Simulation summary

compound, symmetry, case, theory, remark, result
gas-phase dissociative ionization e⁻ + Cu(acac)(CO) → Cu(CO) + acac⁺ (rearranged) + 2 e⁻, -, acac: acetylacetonato, B2GP-PLYP-D3(BJ)//ωB97X-D3(BJ), not checked against measurements, thermochemical threshold energy at 0 K 13.12 eV
"bare WC(0001), ending in W", -, "etch step ClF3(g) → Cl (on 3 W) + 3 F (each on 3 W) (ClF3 breaking its Cl-F bond), 0.88 nm² cell", rev-vdW-DF2//r2SCAN+rVV10, not checked against measurements, reaction energy (from the separated reactants to the product) -12.46 eV
a-In-Ga-O (cation ratio In:Ga = 1:2), -, "O atom (neighbours Ga at 1.89 Å (which has 4 O), Ga at 2.01 Å (5 O), In at 2.16 Å (5 O), In at 2.37 Å (3 O); 4.93 Å from the defect) at an O vacancy holding one H (charge 0; as H on metal; the missing O was bonded to 2 In and 1 Ga; nearest metals Ga at 1.6 Å, In at 2.2 Å, In at 2.7 Å, Ga at 3.1 Å and Ga at 3.4 Å)", HSE06 on r2SCAN geometries, not checked against measurements; a learned potential made the glass; this form is never the stable one in HSE06, isotropic ¹⁷O hyperfine coupling -83.0 MHz; principal ¹⁷O hyperfine value (smallest in size) -71.0 MHz; principal ¹⁷O hyperfine value (middle in size) -72.0 MHz; principal ¹⁷O hyperfine value (largest in size) -105 MHz
hydroxylated (101) face of α-cristobalite (SiO2) bearing 4.9 Q³ silanols per nm², -, "etch step (*CH2)SiF2(CH3) + HF(g) → *CH3 + SiF3(CH3)(g) (HF breaking the last Si-C back bond), A_cell = 1.63 nm²", rev-vdW-DF2//r2SCAN+rVV10, not checked against measurements, "adsorption energy before reaction (negative if bound) -0.56 eV; reaction energy (from the separated reactants to the separated products) -1.10 eV; reaction energy (from the separated reactants to the adsorbed products, before desorption) -1.44 eV; desorption energy of the gaseous product 0.33 eV"
amorphous In-Ga-Zn oxide (In:Ga:Zn = 3:1:2), -, "O atom (neighbours Ga at 1.87 Å (which has 4 O), In at 2.17 Å (5 O), In at 2.17 Å (5 O); 2.91 Å from the defect) at an O vacancy (charge +2; the missing O was bonded to 1 In, 1 Ga and 2 Zn; nearest metals Zn at 2.3 Å, In at 2.7 Å, Zn at 2.7 Å, Ga at 2.9 Å and Ga at 3.3 Å), 1 eV broadening, energy scale calibrated to ZnO's measured peak", r2SCAN with half a core hole, such values missed their lab check; a learned potential made the glass, onset of the O K-edge absorption (where the cross-section reaches 0.25 Mb) 531.44 eV; centroid of the O K-edge absorption (over 528 to 548 eV) 538.45 eV; peak energy of the O K-edge absorption (1st of 2 peaks) 534.4 eV; peak energy of the O K-edge absorption (2nd of 2 peaks) 537.9 eV
Zr2Al2O7 with an amorphous structure, -, "reaction Al-O + NH3 → Al-NH2 + H-O of one molecule with one Al-O bond, for one 1.85 Å Al–O bond chosen for a low-energy transition state, attacked Al bonded to 5 O, leaving O bonded to 1 Al and 3 Zr at 91°, 101° and 110° to that bond", r2SCAN+rVV10, "barely checked against measurements; a learned potential made the glass; other bonds change too; probably about 0.2 eV too low, to judge by coupled cluster on molecules; the search is unsure in glasses with a metal; the attacked bond doesn't fully break", transition-state energy (relative to the free gas and the empty glass) 1.04 eV; activation barrier (from the molecule's lowest state beside the bond) 1.36 eV
glassy InGaZnO4, -, "O atom (bonded to 4 In; 3.55 Å from the defect) at an O vacancy (charge 0; the missing O was bonded to 2 In and 2 Zn; nearest metals In at 1.7 Å, Zn at 1.8 Å, In at 2.4 Å, Ga at 3.0 Å and Zn at 3.5 Å)", r2SCAN, not checked against measurements; a learned potential made the glass; includes a lasting rearrangement of the glass; with the core hole its sign may differ, initial-state O 1s binding-energy shift (relative to its element's mean in the defect-free film) -0.71 eV; initial-state O 1s binding-energy shift (relative to the same atom without the defect) -0.35 eV
the reaction Ir(acac)(CO)2* → Ir(CH3C(O)CC(CH3)O)(CO)2* + H* on Ir(111) precovered with 5.0 O per nm², -, "1.61 nm² cell, acac: acetylacetonate", optB88-vdW//rev-vdW-DF2, the same calculation in rev-vdW-DF2 missed its lab check on clean surfaces' barriers; the clean surface's cell may differ in width, "energy of the transition state less that on the clean surface, both relative to the gas 0.78 eV"
Sm-substituted polar orthorhombic ZrO2 with Sm on 6.25% of cation sites and 1.56% of the O sites vacant to compensate it, -, "zero stress, single Zr30Sm2O63 SQS, single domain, axis 1 ∥ long axis, axis 3 ∥ P (fluorite reference)", r2SCAN+rVV10, not checked against measurements, "piezoelectric constant d33 -3.1 pm/V; piezoelectric constant d31 -1.7 pm/V; piezoelectric constant d32 -3.5 pm/V; piezoelectric constant d15 -2.8 pm/V; piezoelectric constant d24 8.6 pm/V; piezoelectric constant d33,f of a clamped film (along c) -4.79 pm/V"
germanium-I, -, "interstitial Sb diffusion, path: the lowest for long-range travel, charge +1", HSE06, -, migration barrier 0.89 eV
the gas-phase dissociative ionization e⁻ + ZrF4(OH2) → ZrF4⁺ + H2O + 2 e⁻, -, -, ωB97M-V//ωB97X-D3(BJ), not checked against measurements, thermochemical threshold energy at 0 K 14.51 eV
β-trisilicon tetranitride, P6_3/m, "O–P defect pair (O_N–P_Si), charge -1, spin 1/2, on the N site with 3 Si at a mean 1.73 Å, about C1 symmetry, nucleus: Si with 4 N at 1.73 to 1.75 Å, 2.88 Å from the atom with the most spin", PBEsol on HSE06 geometries, this charge is never the stable one, net spin on the atom (in its Voronoi cell) 0.019 electrons
the reaction Ta(NH)I4* → TaI4* + NH* on N-terminated ε-TaN(10-11), -, -, optB88-vdW//rev-vdW-DF2, the same calculation in rev-vdW-DF2 missed its lab check, activation barrier from the adsorbed reactant 1.14 eV
isolated neutral Ba–Pb atom pair, -, "lowest state found, E(AB) − E(A) − E(B)", scalar-relativistic PBE0, not checked against measurements, interaction energy (0.9 Å apart) 611.3 eV; interaction energy (1 Å apart) 390.2 eV; interaction energy (1.1 Å apart) 253.9 eV
cleavage of the Si–N bond of the silicon nitride cluster model Si(NH2)2F-NHSiH3 by H3PO4 in aqueous solution, -, "4 extra explicit H2O, [etchant] = 1 M, associative pathway", ωB97M-V/C-PCM//B3LYP-D4, this method missed its lab check, "Gibbs energy of the third intermediate relative to the separated reactants (adduct, 25 °C) -49.5 kJ/mol; Gibbs energy of the fourth intermediate relative to the separated reactants (adduct, 25 °C) -59.7 kJ/mol; Gibbs energy of the fifth transition state relative to the separated reactants (2 H transfers, 25 °C) -47.6 kJ/mol; Gibbs energy of the fifth intermediate relative to the separated reactants (adduct, 25 °C) -80.9 kJ/mol; Gibbs energy of the sixth transition state relative to the separated reactants (Si-N breaks, 25 °C) -40.9 kJ/mol; Gibbs energy of the product complex relative to the separated reactants (25 °C) -84.2 kJ/mol"
orthorhombic (Pca2_1) ZrO2(001) ferroelectric capacitor with N-terminated MoN(0001) electrodes at zero bias, -, "NiAs-structure MoN strained onto a film of 8 cation planes, atomically abrupt contacts, single-domain state, zero of polarization at cubic fluorite, plane numbering follows the polarization direction", r2SCAN+rVV10, not checked against measurements; the electrode is strained by up to 7.6%; an electrode reconstructed, mean cation Bader charge in cation plane 1 2.65 e; mean cation Bader charge in cation plane 2 2.67 e; mean cation Bader charge in cation plane 3 2.67 e; mean cation Bader charge in cation plane 4 2.68 e; mean cation Bader charge in cation plane 5 2.68 e; mean cation Bader charge in cation plane 6 2.68 e
Cl2 adsorbed on amorphous Al2O3 with 7.2 OH per nm², -, "coverage 0.90 per nm², intact", r2SCAN+rVV10, "one small patch, and a learned potential made the glass; the surface is metastable, as it has a lower form", net Bader charge on the adsorbate -0.14 e; vacuum level shift on adsorption 0.15 eV
the gas-phase reaction Hf(nBu)Cl3 → HfHCl3 + C4H8, -, C4H8: 1-butene, ωB97M(2)//PBE0-D3(BJ), not checked against measurements, reaction enthalpy at 298 K 134.6 kJ/mol
p(2×2) buckled-dimer model of the bare Si0.5Ge0.5(100) surface, -, "recoil ejection of Ge from the surface, kick 25° from the outward normal at a random open azimuth to the Ge atom, which has 2 Ge-Ge and 1 Ge-Si bonds to the surface and is outermost, 1.22 nm² cell at 0 K", r2SCAN molecular dynamics, not checked against measurements, threshold recoil energy 6.53 eV; ratio of the threshold recoil energy to the frozen-atom removal energy 1.19
gaseous SiMe3(NHMe)⁺, -, "doublet, cation of: trimethyl(methylamino)silane", ωB97X-D3(BJ), -, shortest Si-C distance (center to ligand) 1.845 Å; longest Si-C distance (center to ligand) 1.851 Å; Si-N distance 1.868 Å; smallest C-Si-C angle 114 degrees; largest C-Si-C angle 115 degrees; smallest C-Si-N angle 103 degrees
gas-phase electron-impact dissociative ionization Si(CF3)F2 + e⁻ → F⁺ + Si(CF3)F + 2e⁻, -, -, r2SCAN-D4//ωB97X-D3(BJ), not checked against measurements, thermochemical threshold energy at 0 K 22.84 eV
an isolated pair of neutral I and Xe atoms, -, "lowest electronic state found, spin-unrestricted", scalar-relativistic r2SCAN, -, expectation value of S² (1.4 Å apart) 0.75; expectation value of S² (1.5 Å apart) 0.75; expectation value of S² (1.6 Å apart) 0.75; expectation value of S² (1.8 Å apart) 0.75; expectation value of S² (2 Å apart) 0.75; expectation value of S² (2.2 Å apart) 0.75
the reaction SiFI* → SiI* + F* on Si-terminated tetragonal WSi2(112), -, -, RPBE//rev-vdW-DF2, not checked against measurements, reaction energy (each species adsorbed separately) -0.41 eV
O_ad on free-standing ML MoSi2N4, -, -, dielectric-dependent range-separated hybrid r2SCAN, an unsure charge correction; such values missed their lab check, transition level above valence band (-1/-2) 1.94 eV; transition level below conduction band (-1/-2) 0.91 eV; transition level relative to the vacuum level (-1/-2) -4.08 eV